formula  symmetry  system  method  result
distrontium iridium tetroxide (Sr2IrO4)  P2/m  -  r2SCAN  ΔHf -2.02 eV atom⁻¹
Ag2O4PbSi  I-4  external pressure of 12 GPa  PBE0  theoretical direct band gap 3.263 eV